DFT results

PBEsol on r2SCAN geometries gives a primary knock-on phosphorus atom in cubic GaP (F-43m, #216) (struck atom bonded to 4 Ga, 20.6 eV transferred, single event, 144 atoms per cell, 0 K, initial momentum along [-0.2 -1 -0.57], 29° off the direction to a bonded atom, Ga lying 2.1 Å downrange at a lateral offset of 1.1 Å) (remark: not checked against measurements; may be off, as a trajectory didn't conserve energy well) a max. PE over trajectory frames (perfect lattice taken as zero) of 15.01 eV.
PBEsol on r2SCAN geometries gives a recoiling N atom in BN (hexagonal BN structure, bonded to 3 B, 192-atom cell at 0 K, at r2SCAN+rVV10's lattice, kicked along [1 -0.27 -0.73 -0.74], 64° from pointing at a bonded neighbour, on a line that passes 0.7 Å from the B atom 4.0 Å ahead, one trajectory after a recoil of 29.7 eV) (remark: not checked against measurements) a max. PE over trajectory frames (perfect lattice taken as zero) of 21.00 eV.
PBEsol on r2SCAN geometries predicts that a primary knock-on antimony atom in Sb2Te3 (tetradymite, 6 Te neighbours, 140 atoms, 0 K, r2SCAN+rVV10 lattice, kick ~3° from a bond line, directed away from the bonded atom, 3° off the nearest bond, θ = 127° from c, impact parameter 0.2 Å at the Te atom 3.2 Å downstream, one simulation after a 22.6 eV kick) (remark: not checked against measurements) has a max. PE over trajectory frames (perfect lattice taken as zero) of 11.42 eV.
DFT (r2SCAN) gives a recoiling O atom in InGaZnO4 (layered, Ga/Zn-ordered structure, axes b < a < c, bonded to 1 Ga and 3 In, 182-atom cell at 0 K, kicked along [-0.93 1 -0.13], 51° from pointing at a bonded neighbour, on a line that passes 0.7 Å from the O atom 3.3 Å ahead, one trajectory after a recoil of 20.6 eV) (remark: not checked against measurements; may be off, as a trajectory didn't conserve energy well) a max. PE over trajectory frames (perfect lattice taken as zero) of 15.54 eV.
r2SCAN molecular dynamics gives a recoiling Hf atom in HfO2 (monoclinic baddeleyite structure, axes a < b < c, β = 99°, bonded to 7 O, 192-atom cell at 0 K, kicked along [-0.66 0.46 -1], 10° from pointing at a bonded neighbour, on a line that passes 0.4 Å from the O atom 2.2 Å ahead, one trajectory after a recoil of 61.6 eV) a potential energy increase ΔU with respect to the ideal lattice after 8.2 fs of 6.19 eV, a potential energy increase ΔU with respect to the ideal lattice after 12.43 fs of 11.41 eV, a potential energy increase ΔU with respect to the ideal lattice after 18.92 fs of 15.42 eV, a potential energy increase ΔU with respect to the ideal lattice after 28.21 fs of 26.51 eV, a potential energy increase ΔU with respect to the ideal lattice after 42.82 fs of 29.57 eV and a potential energy increase ΔU with respect to the ideal lattice after 61.91 fs of 30.71 eV.
r2SCAN molecular dynamics gives a primary knock-on nitrogen atom in Si2N2O (Si2N2O-type structure (a > b > c), 3 Si neighbours, 200 atoms, 0 K, knock-on launched ≈3° from [001], 63° off the nearest bonded-neighbour direction, 0.2 Å impact parameter with the N atom 4.8 Å ahead, single 61.6 eV recoil) a potential energy increase ΔU with respect to the ideal lattice after 2.32 fs of 4.28 eV, a potential energy increase ΔU with respect to the ideal lattice after 3.5 fs of 7.21 eV, a potential energy increase ΔU with respect to the ideal lattice after 5.12 fs of 11.58 eV, a potential energy increase ΔU with respect to the ideal lattice after 7.69 fs of 27.16 eV, a potential energy increase ΔU with respect to the ideal lattice after 11.58 fs of 19.72 eV and a potential energy increase ΔU with respect to the ideal lattice after 17.21 fs of 21.94 eV.
DFT (r2SCAN) gives a recoiling Al atom in AlAs (F-43m) (bonded to 4 As, 144-atom cell at 0 K, kicked about 3° off [100], 53° from pointing at a bonded neighbour, on a line that passes 1.8 Å from the As atom 4.3 Å ahead, one trajectory after a recoil of 24.8 eV) (remark: not checked against measurements) a max. PE over trajectory frames (perfect lattice taken as zero) of 17.44 eV.